Q: What does r2SCAN meta-GGA give for an O atom (bonded to 1 In, 1 Ga and 1 Zn; 2.90 Å from the defect) at an O vacancy (charge 0; the missing O was bonded to 1 In, 1 Ga and 2 Zn; nearest metals Zn at 1.6 Å, Zn at 1.7 Å, In at 2.2 Å, Ga at 2.4 Å and Zn at 2.8 Å) in amorphous phase of In-Ga-Zn-O with 1:3:6 cation stoichiometry (remark: such values missed their lab check; a learned potential made the glass)?
A: The nuclear quadrupole coupling constant C_Q of ¹⁷O is 5.56 MHz and the quadrupole asymmetry parameter η is 0.30.

Q: What does ωB97M-V//r2SCAN+rVV10 give for CF2 adsorbed on hydroxylated α-Al2O3(1-102), with 4.1 terminal OH and 4.1 bridging OH per nm² (coverage 0.82 per nm², intact) (remark: not checked against measurements; at best metastable, as a reacted form is lower in r2SCAN+rVV10)?
A: The adsorption energy (negative if bound) is -1.60 eV.

Q: What does HSE06 hybrid DFT give for Be on Ga's site next to Ti on Ga's site in β-Ga2O3 (C2/m) (charge +1, spin 1/2, on the Ga site with 4 O at a mean 1.84 Å and the Ga site with 6 O at a mean 2.00 Å, about Cs symmetry, nucleus: Ti with 6 O at 1.87 to 2.10 Å, part of the defect, 3.51 Å from the atom with the most spin) (remark: not checked against measurements)?
A: The ⁴⁷Ti quadrupolar coupling constant is 21.0 MHz and the η is 0.35.

Task: estimate the r2SCAN with a full core hole result for an O atom (of a hydroxyl; neighbours In at 2.29 Å (which has 6 O), In at 2.40 Å (6 O), In at 2.44 Å (6 O); H at 0.981 Å; 0.98 Å from the defect) at interstitial H (charge +1; as a hydroxyl; nearest metals In at 2.5 Å, In at 2.7 Å, In at 2.9 Å, In at 3.2 Å and In at 3.3 Å) in a-In-Ga-O (cation ratio In:Ga = 3:1) (broadened by 1 eV, energy scale aligned to the experimental peak of ZnO) (remark: such values missed their lab check; a learned potential made the glass).
Answer: oxygen K-edge XAS onset (0.25 Mb cross-section threshold) 532.91 eV, absorption-weighted mean photon energy ⟨E⟩ at the O K edge from 528 to 548 eV 538.81 eV, O K-edge NEXAFS peak position (1st of 2) 535.9 eV and O K-edge photoabsorption peak location (no. 2 of 2) 539.3 eV

Q: What does r2SCAN meta-GGA give for a Ga atom (bonded to 5 O; to 4 O without the defect; 3.27 Å from the defect) at interstitial H (charge -1; as H on metal; nearest metals Ga at 1.6 Å, Ga at 1.6 Å, Ga at 2.5 Å, Ga at 3.1 Å and Ga at 3.3 Å) in amorphous phase of In-Ga-Zn-O with 1:4:1 cation stoichiometry (remark: such values missed their lab check; a learned potential made the glass; usually not the lowest form at this charge; includes a lasting rearrangement of the glass)?
A: The gallium-71 quadrupolar coupling C_Q is 14.5 MHz and the quadrupole asymmetry parameter η is 0.48.

Task: estimate the ωB97X-D3(BJ) result for the transition state of the gas-phase protolysis Pt(CH3)3Cp + CH3SH → Pt(CH3S)(CH3)2Cp + CH4 (via the spin-singlet route).
Answer: magnitude of the imaginary wavenumber 1221 1/cm, Pt–H bond length (additional bond between the reactants) 1.87 Å, MBO of the extra Pt–H bond between the two reactants 0.14 and Hirshfeld fragment charge (first reactant) 0.08 e

Q: What does r2SCAN+rVV10 give for the reaction La-O + HCl → La-Cl + H-O of one molecule with one La-O bond in amorphous LaAlO3 (at one 2.43 Å bond picked as typical, with the attacked La bonded to 8 O, and the leaving O to 4 La at angles of 103°, 105° and 110° to the bond, in the product) (remark: a learned potential made the glass; other bonds change too; the molecule falls apart with no barrier; the attacked bond doesn't fully break)?
A: The net charge on the attacked La by Bader partitioning is 2.11 e, the net atomic charge of the leaving O from Bader analysis is -1.36 e, the Bader charge on the Cl atom of the molecule is -0.73 e and the Bader charge of the transferred hydrogen is 0.59 e.

Task: estimate the transition-state theory on r2SCAN+rVV10 result for a single Ti adatom on Au(111) under 3% of biaxial compression (remark: not checked against measurements; the adatom is metastable, as it's lower once it enters or rearranges the surface; only a scale, as the barrier is under 3 kT).
Answer: single-path hopping rate in the most favorable direction at 25 °C 2.3e+11 s⁻¹, single-path hopping rate in the most favorable direction at 100 °C 3.8e+11 s⁻¹, single-path hopping rate in the most favorable direction at 250 °C 6.6e+11 s⁻¹ and single-path hopping rate in the most favorable direction at 400 °C 9.1e+11 s⁻¹

Task: estimate the optB88-vdW//rev-vdW-DF2 result for CH2OH adsorbed on the (10-15) surface of Ru precovered with 2.4 Me-amd per nm² (1.69 nm² cell, Me-amd: N,N'-dimethylacetamidinate) (remark: the same calculation in rev-vdW-DF2 missed its lab check on clean surfaces).
Answer: E_form (ref. CH4(g), H2O(g), H2(g)) 0.80 eV

Q: What does DD-RSH-CAM give for a Cu substitutional on Mg (CuMg) in Mg3CdTe4 (P-43m, no. 215) (ordered phase of the alloy) (remark: this charge state isn't settled)?
A: The distance between Cu and its nearest neighbor Te in the +1 charge state is 2.66 Å, the distance of the Cu atom from the lattice site, charge +1 is 0.08 Å, the distance between Cu and its nearest neighbor Te in the 0 charge state is 2.69 Å, the distance of the Cu atom from the lattice site, charge 0 is 0.00 Å, the distance between Cu and its nearest neighbor Te in the -1 charge state is 2.66 Å and the distance of the Cu atom from the lattice site, charge -1 is 0.01 Å.

Q: What does rev-vdW-DF2//r2SCAN+rVV10 give for Ta(NMe2)5 adsorbed on bare GaAs(110) (adsorbed without dissociation, 0.74/nm²) (remark: the same calculation in r2SCAN+rVV10 missed its lab check)?
A: The adsorption energy (negative if bound) is -0.95 eV.

Q: What does HSE06 hybrid DFT give for a Be substitutional on B next to a Be substitutional on B (BeB–BeB) in h-BN (at the measured lattice, charge -1, spin 1/2, about C2 symmetry, nucleus: B with 3 N at 1.41 to 1.47 Å, 3.86 Å from the atom with the most spin, mean of 2 alike) (remark: in a test radical the isotropic part was over 25% off the all-electron value)?
A: The ¹¹B isotropic HFCC is 2.33 MHz and the axial part b of the boron-11 hyperfine tensor (where A∥ = a + 2b) is 1.01 MHz.

Task: estimate the DD-PBE0 on HSE06 geometries result for an Al substitutional on Si next to a Ti substitutional on Si (AlSi–TiSi) in beta-Si3N4 (charge 0, spin 1/2, about C1 symmetry, nucleus: Si with 4 N at 1.73 to 1.74 Å, 3.34 Å from the atom with the most spin).
Answer: local spin population from Voronoi analysis 0.000 electrons

Q: What does transition-state theory on r2SCAN+rVV10 give for a single F adatom on the Al(110) surface (remark: this method missed its lab check on barriers)?
A: The single-path hopping rate in the most favorable direction at 25 °C is 2.3e+08 s⁻¹, the single-path hopping rate in the most favorable direction at 100 °C is 1.5e+09 s⁻¹, the single-path hopping rate in the most favorable direction at 250 °C is 1.3e+10 s⁻¹ and the single-path hopping rate in the most favorable direction at 400 °C is 4.2e+10 s⁻¹.

Q: What does r2SCAN meta-GGA give for an O atom (neighbours Ga at 1.85 Å (which has 2 O), Zn at 2.00 Å (4 O), In at 2.20 Å (6 O), In at 2.36 Å (6 O); 3.06 Å from the defect) at an O vacancy holding one H (charge 0; as H on metal; the missing O was bonded to 2 In and 1 Ga; nearest metals Ga at 1.7 Å, In at 2.0 Å, In at 2.4 Å, Ga at 3.3 Å and Zn at 3.4 Å) in a-InGaZnO4 (cooling rate 3 K/ps) (remark: a learned potential made the glass; it may ionize in a larger cell; this form is never the stable one in HSE06)?
A: The integrated s spin density within the atom's PAW sphere is 0.005 electrons and the atomic p spin population (PAW sphere) is 0.046 electrons.

Q: What does r2SCAN ΔSCF give for a Ga atom (with a share of the trapped electrons; neighbours O at 1.84, 1.94 and 2.02 Å; nearest metal In at 2.79 Å; 4.09 Å from the defect) at an O vacancy holding one H (charge -1; as H on metal; the missing O was bonded to 1 In and 2 Ga; nearest metals Ga at 1.7 Å, In at 2.0 Å, Ga at 3.0 Å, Ga at 3.5 Å and Ga at 3.5 Å) in a-In-Ga-O (cation ratio In:Ga = 1:1) (remark: not checked against measurements; a learned potential made the glass; it may ionize in a larger cell; metals trap two of the electrons, and in HSE06 such forms are almost never as stable as charge +1; includes a lasting rearrangement of the glass; without the cell's charged background, about 0.2 eV higher per unit of positive charge)?
A: The Ga 2p XPS binding energy shift vs. the mean over Ga atoms in the defect-free film is -0.79 eV.

Task: estimate the PBEsol ΔSCF on r2SCAN+rVV10 geometries result for a C atom (in C4H10N; bonded to 3 H and C; one of 2 alike) of the adsorbed product of the step SiH2(NEt2)2 → SiH2(NEt2)* + NEt2* on ZnO(10-10) (wurtzite, clean surface) (at a coverage of 0.75/nm²) (remark: its lab check passed, but had no case like this; the product may have lower forms).
Answer: C 1s binding energy (referenced to the vacuum level of the adsorbate-free surface, calibrated to one measured line) 289.79 eV

Task: estimate the r2SCAN + T-matrix and Boltzmann transport result for Zn on In's site in bixbyite In2O3 (Ia-3) (C2-symmetric In site, neutral, 1 unpaired electron, 1e20 defects/cm³) (remark: this method missed its lab check; leaves out scattering by the defect's spin or reorientation; the change in the bonds probably reaches beyond the atoms calculated; sensitive to a small gap between the defect's levels).
Answer: relative lowering of the 300 K lattice thermal conductivity 7.5 % and added lattice thermal resistivity Δ(1/κL) at 300 K 6.0 m K/kW

Task: estimate the r2SCAN on HSE06 geometries result for a Pd substitutional on Al (PdAl) in wurtzite AlN (charge +1, spin 1, about C3v symmetry, nucleus: Pd with 4 N at 2.00 to 2.05 Å, part of the defect and with the most spin).
Answer: local spin population from Voronoi analysis 0.800 electrons

Task: estimate the HSE06 hybrid DFT result for Ge substituting for Si near the a-SiO2/a-InGaZnO4 interface (0.2 Å from interface 2 in a-SiO2, coordinated by 4 O) (remark: one site in one model).
Answer: net spin polarization N↑ − N↓ in charge state 0 0.00 μB, d(Ge–O), shortest bond of the Ge atom, q = 0 1.721 Å and partial charge of the germanium atom from intrinsic atomic orbitals, charge state 0 1.63 e

Q: What does binary-encounter-Bethe (BEB) theory on G0W0 levels//ωB97X-D3(BJ) give for gaseous RuCl2(NH2) (name: amidodichlororuthenium) (remark: not checked against measurements)?
A: The total electron impact ionisation cross-section at 10 eV is 0.167 Å², the total electron impact ionisation cross-section at 12 eV is 0.884 Å², the total electron impact ionisation cross-section at 15 eV is 3.21 Å², the total electron impact ionisation cross-section at 20 eV is 6.87 Å², the total electron impact ionisation cross-section at 30 eV is 11.6 Å² and the total electron impact ionisation cross-section at 50 eV is 15.2 Å².

Q: What does r2SCAN+rVV10 give for a short-circuited Ru(0001)/Hf0.5Zr0.5O2(111)/Ru(0001) capacitor with a polar Pca2_1 film (6 cation planes thick, ordered alloy, hcp Ru strained to fit the film, abrupt single-domain model, polarization counted from cubic fluorite, with In in place of all the outermost cations and 1/2 O removed for each outermost cation at its top interface, polarized toward the top interface, at the interface that the polarization points toward) (remark: not checked against measurements)?
A: The interfacial separation (outermost film cations to first electrode plane) is 2.61 Å, the buckling of the first electrode layer is 0.06 Å, the net Bader charge on the half of the electrode adjacent to the interface is 0.68 e/nm², the average Bader charge of the film's outermost O atoms is -1.11 e and the Δz_max of the film's O beyond its outermost cations is 1.37 Å.

Task: estimate the RPBE//r2SCAN+rVV10 result for the removal of one surface atom as ZrF(g) on ZrN (100) surface, bare before adsorption, with 19.1 × 10¹⁴ F atoms/cm² adsorbed (simulation cell with a 0.84 nm² cross-section parallel to the surface) (remark: not checked against measurements; a rebuilt layer, which a real surface needn't reach; an upper bound; the slab may be too thin).
Answer: energy cost of removal at the easiest site found, with any ligands abstracted from the surface 8.84 eV

Q: What does HSE06 hybrid DFT give for substitutional F at the S site in a freestanding 2H-MoS2 monolayer under a tensile biaxial strain of 4% (remark: a lower bound, as the guest's own compounds aren't counted; not checked against measurements)?
A: The E_f (q = 0, Mo-rich, μ_F from F2 gas) is -1.71 eV and the E_f (q = 0, S-rich, μ_F from F2 gas) is -0.33 eV.